DFT results

Calculations on N in an interstitial site at the commensurate IrAl(110)/low-quartz SiO₂(0001) interface with O termination on the SiO₂ side (interfacial solute density of one atom per 1.27 nm², 10:6 surface cells in coincidence at 0°, SiO₂ side strained by 1.4% and -0.6%) with r²SCAN (remark: not checked against measurements; an idealized interface, with no sites tried inside the SiO2; the partner has distorted; the host has moments that may be an artifact) yield a minimum segregation energy over all sites, referenced to an interstitial site in bulk IrAl (negative = attractive) of -3.55 eV.